[MACE-MPA-0 (machine-learned potential)] C3Si2 (R3m), -2% biaxial strain in the (11-20) plane: energy relative to the unstrained cell = 12.02 meV/atom, mean in-plane stress, positive in tension = -10.11 GPa
[DFT-PBE] scheelite LaNbO4, biaxially strained by +1.5% in the (001) plane, cell otherwise fixed: energy relative to the unstrained cell = 5.056 meV/atom, mean in-plane stress, positive in tension = 3.954 GPa
[MACE-MPA-0 (machine-learned potential)] orthorhombic ZrSnO4 (Cmmm), biaxially strained by -3% in the (010) plane, cell otherwise fixed: energy relative to the unstrained cell = 40.70 meV/atom, mean in-plane stress, positive in tension = -17.83 GPa
[MACE-MPA-0 (machine-learned potential)] tetragonal Pt5InP (P4/mmm), -1.5% biaxial strain parallel to (001): energy relative to the unstrained cell = 6.962 meV/atom, mean in-plane stress, positive in tension = -4.805 GPa
[DFT-PBEsol] tetragonal W2Si3C5 (I-4m2), -2% biaxial strain parallel to (001) (remark: doubtful): energy relative to the unstrained cell = 11.00 meV/atom
[Tersoff (force field)] monoclinic GeSi2 (Cm), uniaxial strain ∥ [100]: +1%: energy relative to the unstrained cell = 0.906 meV/atom, uniaxial stress, positive in tension = 1.386 GPa
[DFT-PBE] trigonal InAlN2 (P3m1), +1.5% strain along [0001], no Poisson relaxation: energy relative to the unstrained cell = 2.515 meV/atom, uniaxial stress, positive in tension = 4.505 GPa
[Tersoff (force field)] GaAs, +1.5% biaxial strain parallel to (001): energy relative to the unstrained cell = 4.107 meV/atom, mean in-plane stress, positive in tension = 1.900 GPa
[SevenNet-0 (machine-learned potential)] tetragonal SmZnSi (P4/nmm), uniaxial strain ∥ [100]: -4.5%: energy relative to the unstrained cell = 6.827 meV/atom, uniaxial stress, positive in tension = -2.387 GPa
[PET-OMAD-S (machine-learned potential)] rhombohedral PbSiGe2 (R3m), -1% biaxial strain parallel to (11-20): energy relative to the unstrained cell = 1.326 meV/atom, mean in-plane stress, positive in tension = -0.860 GPa
[revPBE] wurtzite ZnS, -0.8% biaxial strain parallel to (0001): energy relative to the unstrained cell = 0.988 meV/atom, mean in-plane stress, positive in tension = -1.065 GPa
[vdW-DF-C09] marcasite-type RuSb2 (Pnnm), +2.4% biaxial strain parallel to (001): energy relative to the unstrained cell = 24.14 meV/atom, mean in-plane stress, positive in tension = 7.069 GPa
[PET-MAD-S 1.6 (machine-learned potential)] cubic Ti2Ni (Fd-3m), +2.4% strain along [001], no Poisson relaxation: energy relative to the unstrained cell = 4.194 meV/atom, uniaxial stress, positive in tension = 3.769 GPa
[DFT-PBE] cubic Co3O4, biaxially strained by -4.5% in the (001) plane, cell otherwise fixed (remark: doubtful): energy relative to the unstrained cell = 62.84 meV/atom
[DFT-PBEsol] tetragonal Cd2HgS3 (I-4m2), +2% biaxial strain parallel to (001): energy relative to the unstrained cell = 2.685 meV/atom, mean in-plane stress, positive in tension = 0.889 GPa
[PET-MAD-S 1.6 (machine-learned potential)] Cu6TaNbTe8 (P-42m), +1.6% biaxial strain in the (110) plane, other dimensions held: energy relative to the unstrained cell = 3.374 meV/atom, mean in-plane stress, positive in tension = 1.200 GPa